Computed values

aqueous-phase scission of the silicon–oxygen bond in SiF₃-OSi(OH)₃ (a molecular model for SiO₂) by the HF₂⁻ ion (2 additional explicit H₂O, etchant at 1 mol L⁻¹, associative reaction path) was studied in PBE0-D3(BJ)/SMD//B3LYP-D4 (remark: this method missed its lab check; in ωB97M-V/SMD it lies below a neighboring minimum, so is no barrier from that side), where its ΔG(separated reactants → H-transfer TS3) at 25 °C equals -29.5 kJ/mol.
Within DLPNO-CCSD(T)/CBS//B3LYP-D4 plus ωB97M-V/SMD solvation, the reaction in water of the OH⁻ anion with the silicon nitride model compound Si(OH)₃-NHSiH₃ to break the Si–N bond (cluster-continuum, 1 added explicit waters, etchant at 1 M, addition–elimination via an adduct) (remark: this method missed its lab check; in ωB97M-V/SMD it lies below a neighboring minimum, so is no barrier from that side; with so few waters the separated reactants lie too high, so the etchant seems too reactive) is found to have a Gibbs energy ΔG at 25 °C of transition state 3 (silicon–nitrogen bond cleavage accompanied by hydrogen transfer) referenced to infinitely separated reactants of 22.5 kJ/mol.